monoclinic Y$_{2}$Sc$_{2}$InN$_{5}$ (C2/m); MACE-MPA-0 (machine-learned potential); formation energy: -1.40 eV/atom
tetragonal Pd$_{7}$In (I4/mmm), at 7.5 GPa; OFR2; density of states within about 0.2 eV of the Fermi level: 1.185 states/eV per atom
tetragonal PdNiAu$_{6}$ (I4/mmm); EAM (force field); elastic constant C44: 51.29 GPa; Poisson's ratio (Hill average): 0.406; longitudinal speed of sound in a polycrystal: 3.498 km/s; transverse speed of sound in a polycrystal: 1.391 km/s; elastic Debye temperature: 186.1 K
LaMnSiN (P4/nmm); DFT-PBEsol; density of states within about 0.2 eV of the Fermi level: 0.427 states/eV per atom; spin polarisation near the Fermi level: 23.38 %; shear modulus (Hill average): 64.88 GPa; Young's modulus (Hill average): 170.1 GPa; elastic constant C11: 193.9 GPa; elastic constant C12: 137.8 GPa
alpha-NbO$_{2}$, -1% biaxial strain in the (001) plane; DFT-HSE06; lattice constant a: 13.57 Å; lattice constant c: 5.992 Å; density: 6.013 g/cm³; mean distance to the nearest neighbour: 1.938 Å; shortest distance from Nb to its first shell of neighbours: 1.904 Å; longest distance from Nb to its first shell of neighbours: 2.168 Å; vs expt.: unstrained NbO2 (I41/a): density = 5.9 g/cm³ (single crystal, 293 K); unstrained NbO2 (tetragonal, distorted rutile superstructure, I41/a): a = 13.71, c = 5.985 Å (X-ray diffraction)
BaPbHf2O6 (Fm-3m); DFT (LDA) (remark: doubtful); hole mass (harmonic mean over directions): 1.449 m_e
IrCo6Ni5 (Cmmm); DFT-r2SCAN; net magnetic moment: 1.31 μB/atom
tetragonal NbAlN (P4/nmm); r²SCAN+rVV10; density of states within about 0.2 eV of the Fermi level: 0.368 states/eV per atom
Na2SnCl4 (Cmmm), on the lattice of Na2SnBr4; DFT-HSE06 (remark: doubtful); mean electron effective mass: 0.74 m_e
orthorhombic Ca$_{2}$Cu$_{2}$AsSb (Ama2); PET-OMAD-S (machine-learned potential); shear modulus (Hill average): 39.28 GPa; Young's modulus (Hill average): 96.73 GPa; highest zone-centre vibration of the computed cell: 232.7 cm⁻¹; energy relative to the P-6m2 order: -7.774 meV/atom; Poisson's ratio (Hill average): 0.231; longitudinal speed of sound in a polycrystal: 4.588 km/s
hexagonal Hf$_{4}$InC$_{2}$As (P-6m2); WC (remark: doubtful: it includes the strain energy of another functional's geometry); formation energy: -0.89 eV/atom
tetragonal Ag$_{3}$Cu$_{2}$F$_{7}$ (I4/mmm), at 16 GPa; vdW-DF3-opt2; density of states within about 0.4 eV of the Fermi level: 0.275 states/eV per atom
orthorhombic BeCd$_{3}$SeTe$_{3}$ (Amm2); DFT-r2SCAN; volume: 30.3 Å³/atom
hexagonal Cs$_{4}$Rb$_{2}$SbP (P-6m2); PET-MAD-S 1.6 (machine-learned potential); formation energy: -0.41 eV/atom
orthorhombic ordered InP$_{0.2}$Sb$_{0.8}$ (Cmmm), at 2 GPa; DFT-PBEsol; density of states within about 0.2 eV of the Fermi level: 0.470 states/eV per atom
hexagonal Co$_{5}$Al (P-62m), +2% biaxial strain in the (0001) plane; MS-PBEl; net magnetic moment: 1.34 μB/atom